Relaxed structures from a DFT study of Mg substituting for Cu at the Σ5 (210)[001] symmetric tilt grain boundary in fcc Cu; one Mg atom per 0.14 nm² of boundary, pulled along its normal at 0 K with the lateral lattice held, 30-site bicrystal 3.6 Å across at its narrowest with boundaries 12 Å apart

They can include metastable forms, forms that only their symmetry keeps from distorting, and reference structures, such as a clean host or a free molecule. Many lattices were held, and may come from another functional. Learned potentials proposed many of the starting structures, and made any amorphous part.

A periodic cell (28 Cu and 2 Mg atoms), relaxed in RPBE with the lattice held, which leaves a tensile stress of 11.5 GPa along z:
30
Lattice="3.6801 0 0 -1.84 4.1144 0 0 0 29.9797" pbc="T T T"
Cu 0.921 2.371 1.762
Cu 2.76 0.716 2.579
Cu -0.92 3.209 3.464
Cu 0.919 1.577 4.355
Cu 0.917 4.066 5.254
Cu -0.924 2.441 6.137
Cu 0.916 0.813 7.025
Cu 0.918 3.298 7.919
Cu 2.757 1.671 8.807
Cu 0.916 0.045 9.691
Cu 0.915 2.535 10.589
Cu 2.753 0.901 11.479
Cu -0.927 3.394 12.368
Cu 0.913 1.738 13.179
Mg 2.754 0.135 14.983
Cu 0.913 1.738 16.784
Cu -0.926 3.394 17.596
Cu 2.754 0.902 18.484
Cu 0.915 2.535 19.375
Cu 0.916 0.046 20.272
Cu 2.757 1.671 21.157
Cu 0.918 3.298 22.045
Cu 0.916 0.813 22.939
Cu -0.924 2.441 23.827
Cu 0.918 4.066 24.711
Cu 0.919 1.577 25.61
Cu -0.92 3.209 26.501
Cu 2.76 0.717 27.387
Cu 0.921 2.371 28.203
Mg -0.921 3.98 29.973

A periodic cell (28 Cu and 2 Mg atoms), relaxed in RPBE with the lattice held, which leaves a tensile stress of 11.4 GPa along z:
30
Lattice="3.6801 0 0 -1.84 4.1144 0 0 0 30.3608" pbc="T T T"
Cu 0.923 2.383 1.868
Cu 2.762 0.725 2.674
Cu -0.918 3.213 3.564
Cu 0.922 1.58 4.454
Cu 0.92 4.069 5.349
Cu -0.921 2.443 6.236
Cu 0.92 0.815 7.124
Cu 0.921 3.299 8.017
Cu 2.761 1.671 8.904
Cu 0.92 0.045 9.791
Cu 0.919 2.535 10.686
Cu 2.758 0.9 11.576
Cu -0.922 3.39 12.471
Cu 0.917 1.731 13.269
Mg 2.755 0.156 15.157
Cu 0.916 1.724 17.075
Cu -0.923 3.382 17.88
Cu 2.757 0.894 18.771
Cu 0.918 2.529 19.66
Cu 0.919 0.039 20.557
Cu 2.761 1.666 21.442
Cu 0.92 3.294 22.33
Cu 0.919 0.809 23.224
Cu -0.921 2.438 24.111
Cu 0.92 4.063 24.998
Cu 0.921 1.574 25.892
Cu -0.918 3.209 26.784
Cu 2.762 0.718 27.677
Cu 0.923 2.375 28.477
Mg -0.916 3.96 30.336

A periodic cell (28 Cu and 2 Mg atoms), relaxed in RPBE with the lattice held, which leaves a tensile stress of 11.5 GPa along z:
30
Lattice="3.6801 0 0 -1.84 4.1144 0 0 0 30.1702" pbc="T T T"
Cu 0.919 2.379 1.813
Cu 2.758 0.723 2.622
Cu -0.922 3.214 3.511
Cu 0.917 1.581 4.403
Cu 0.916 4.07 5.299
Cu -0.925 2.444 6.185
Cu 0.915 0.816 7.073
Cu 0.917 3.3 7.965
Cu 2.756 1.673 8.855
Cu 0.915 0.047 9.74
Cu 0.914 2.537 10.636
Cu 2.753 0.903 11.526
Cu -0.928 3.394 12.416
Cu 0.912 1.736 13.224
Mg 2.751 0.15 15.083
Cu 0.911 1.74 16.927
Cu -0.928 3.397 17.731
Cu 2.752 0.906 18.622
Cu 0.913 2.54 19.513
Cu 0.914 0.051 20.41
Cu 2.755 1.675 21.296
Cu 0.915 3.303 22.183
Cu 0.913 0.817 23.076
Cu -0.926 2.445 23.965
Cu 0.914 4.07 24.849
Cu 0.916 1.58 25.746
Cu -0.924 3.214 26.637
Cu 2.757 0.722 27.528
Cu 0.917 2.379 28.335
Mg -0.921 3.974 30.156
